Within r2SCAN+rVV10, Te at the Se position (next to 2 Pb and 3 Sn) in PbSnSSe [Cm, #8] (substitution level 1/6) is found to have a lattice parameter a of 14.62 angstrom, a lattice parameter b of 4.167 angstrom, a unit-cell edge length c of 8.891 angstrom, an average of the 5 shortest interatomic distances from the doping site of 3.129 angstrom and a per-atom volume change ΔV/V_0 of 1.940 %.
Se at the B position in Ti4BN2 [Cmcm, #63] (substitution level 1/6) was studied in r2SCAN, where its lattice parameter a equals 3.078 angstrom, its lattice parameter b equals 9.915 angstrom, its unit-cell edge length c equals 10.26 angstrom, its average of the 6 shortest interatomic distances from the doping site equals 2.461 angstrom and its per-atom volume change ΔV/V_0 equals 1.903 %.
Within r2SCAN, Ge substituting for As (site 4 of 6) in Ga8PAs6Sb [Cm] (8.33% Ge) is found to have a lattice parameter a of 26.53 angstrom, a lattice parameter b of 3.997 angstrom, a unit-cell edge length c of 7.013 angstrom, an average of the 4 shortest interatomic distances from the doping site of 2.425 angstrom and a per-atom volume change ΔV/V_0 of 0.000 %.
Within PBEsol, copper sulfate [P-42c, #112] is found to have a lattice parameter a of 4.695 angstrom, a unit-cell edge length c of 7.171 angstrom, a ρ_calc of 3.354 g/cm3, a nearest-neighbor distance averaged over all atoms of 1.570 angstrom and a closest atom–atom distance of 1.492 angstrom. In experiments on CuSO4 (chalcocyanite, Pnma), the density is 3.902 g/cm³ (synthetic, from X-ray cell).
Within r2SCAN, SrMgPt2Sn [I-4m2] is found to have a lattice parameter a of 4.361 angstrom, a unit-cell edge length c of 11.68 angstrom, a ρ_calc of 9.279 g/cm3, a nearest-neighbor distance averaged over all atoms of 2.812 angstrom and a closest atom–atom distance of 2.648 angstrom.
Within r2SCAN, Ni at the Au position (site 1 of 2) in Au3Ag12Cu [P4/mmm, #123] (substitution level 1/6) is found to have a lattice parameter a of 4.082 angstrom, a unit-cell edge length c of 16.09 angstrom, an average of the 12 shortest interatomic distances from the doping site of 2.841 angstrom and a per-atom volume change ΔV/V_0 of -1.340 %.
Within r2SCAN+D3(BJ), Ta at the Nb position in 3R-niobium diselenide [R3m, #160] (Ta doping level: 25%) is found to have a lattice parameter a of 3.462 angstrom, a unit-cell edge length c of 19.17 angstrom, an average of the 6 shortest interatomic distances from the doping site of 2.584 angstrom and a per-atom volume change ΔV/V_0 of 0.330 %.
Pt at the Ni position in Ni2AgSn4 [R-3m, #166] (substitution level 1/8) was studied in PBEsol, where its lattice parameter a equals 4.239 angstrom, its unit-cell edge length c equals 26.67 angstrom, its average of the 8 shortest interatomic distances from the doping site equals 2.730 angstrom and its per-atom volume change ΔV/V_0 equals 1.572 %.
Within r2SCAN, In at the Pt position in L10 iron platinum (substitution level 1/16) is found to have a lattice parameter a of 2.731 angstrom, a unit-cell edge length c of 3.766 angstrom, an average of the 12 shortest interatomic distances from the doping site of 2.764 angstrom and a per-atom volume change ΔV/V_0 of 1.039 %.
Br at the Se position (site 3 of 4) in MgZnSSe [Pm, #6] (Br doping level: 12.5%) was studied in r2SCAN, where its lattice parameter a equals 6.979 angstrom, its lattice parameter b equals 4.043 angstrom, its unit-cell edge length c equals 13.10 angstrom, its average of the 4 shortest interatomic distances from the doping site equals 2.746 angstrom and its per-atom volume change ΔV/V_0 equals 1.777 %.
Mg at the Zr position in zirconium monosulfide [P4/nmm, #129] (Mg doping level: 25%) was studied in r2SCAN, where its lattice parameter a equals 3.567 angstrom, its unit-cell edge length c equals 5.737 angstrom, its average of the 6 shortest interatomic distances from the doping site equals 2.675 angstrom and its per-atom volume change ΔV/V_0 equals 1.414 %.
Si at the As position in InAl2As2Sb [I-4m2, #119] (substitution level 1/10) was studied in r2SCAN, where its lattice parameter a equals 4.224 angstrom, its unit-cell edge length c equals 18.00 angstrom, its average of the 4 shortest interatomic distances from the doping site equals 2.513 angstrom and its per-atom volume change ΔV/V_0 equals -0.053 %.
GaAlSb2 [C222, #21] was studied in r2SCAN, where its lattice parameter a equals 6.156 angstrom, its lattice parameter b equals 18.47 angstrom and its unit-cell edge length c equals 6.157 angstrom.
Sb at the Te position (site 1 of 4) in Cd6HgSe3Te4 [Imm2, #44] (substitution level 1/8) was studied in r2SCAN, where its lattice parameter a equals 4.478 angstrom, its lattice parameter b equals 4.479 angstrom, its unit-cell edge length c equals 45.24 angstrom, its average of the 4 shortest interatomic distances from the doping site equals 2.789 angstrom and its per-atom volume change ΔV/V_0 equals -0.132 %.
Within r2SCAN, Ta at the Hf position in Hf4RuRh3 [I4/mmm, #139] (substitution level 1/16) is found to have a lattice parameter a of 4.513 angstrom, a unit-cell edge length c of 13.39 angstrom, an average of the 14 shortest interatomic distances from the doping site of 2.975 angstrom and a per-atom volume change ΔV/V_0 of -0.429 %.
Pd at the Ag position in Sc4AgCu2Ga [R-3m, #166] (substitution level 1/4) was studied in r2SCAN, where its lattice parameter a equals 4.668 angstrom, its unit-cell edge length c equals 22.96 angstrom, its average of the 8 shortest interatomic distances from the doping site equals 2.824 angstrom and its per-atom volume change ΔV/V_0 equals -0.723 %.
Within r2SCAN, Sr at the K position in K2NaAlP2 [Ibam, #72] (substitution level 1/8) is found to have a lattice parameter a of 6.639 angstrom, a lattice parameter b of 14.54 angstrom, a unit-cell edge length c of 6.286 angstrom, an average of the 14 shortest interatomic distances from the doping site of 3.572 angstrom and a per-atom volume change ΔV/V_0 of 0.442 %.
As substituting for Se (site 2 of 3) in TiMo3S5Se3 [Cm] (1 in 6) was studied in r2SCAN+rVV10, where its lattice parameter a equals 25.28 angstrom, its lattice parameter b equals 3.263 angstrom, its unit-cell edge length c equals 5.691 angstrom, its average of the 3 shortest interatomic distances from the doping site equals 2.546 angstrom and its per-atom volume change ΔV/V_0 equals -0.616 %.
K at the Cs position in Cs2CuAuBr6 [I4/mmm, #139] (substitution level 1/8) was studied in r2SCAN, where its lattice parameter a equals 7.652 angstrom, its unit-cell edge length c equals 11.28 angstrom, its average of the 12 shortest interatomic distances from the doping site equals 3.839 angstrom and its per-atom volume change ΔV/V_0 equals -0.844 %.
Within r2SCAN+D3(BJ), Hf4TaSe10 [C2/m] is found to have a lattice parameter a of 22.89 angstrom, a lattice parameter b of 3.690 angstrom and a unit-cell edge length c of 8.913 angstrom.
Within r2SCAN, Fe substituting for Ni in NiB2SiO6 [R-3] (1 in 7) is found to have a lattice parameter a of 4.482 angstrom, a unit-cell edge length c of 13.95 angstrom, an average of the 6 shortest interatomic distances from the doping site of 2.132 angstrom and a per-atom volume change ΔV/V_0 of 0.576 %.
S substituting for Se in BeAg2SiSe4 [I-4] (1 in 16) was studied in HSE06, where its lattice parameter a equals 5.892 angstrom, its unit-cell edge length c equals 10.24 angstrom, its average of the 4 shortest interatomic distances from the doping site equals 2.366 angstrom and its per-atom volume change ΔV/V_0 equals -0.961 %.
Tl at the Al position in V3W2Al [P4/mmm, #123] (substitution level 1/4) was studied in r2SCAN, where its lattice parameter a equals 3.135 angstrom, its unit-cell edge length c equals 8.978 angstrom, its average of the 14 shortest interatomic distances from the doping site equals 2.891 angstrom and its per-atom volume change ΔV/V_0 equals 2.092 %.
Within r2SCAN, Fe at the Ni position (site 2 of 2) in alpha-nickel molybdate [C2/m, #12] (substitution level 1/4) is found to have a lattice parameter a of 9.587 angstrom, a lattice parameter b of 8.760 angstrom, a unit-cell edge length c of 7.664 angstrom, an average of the 6 shortest interatomic distances from the doping site of 2.053 angstrom and a per-atom volume change ΔV/V_0 of 0.825 %.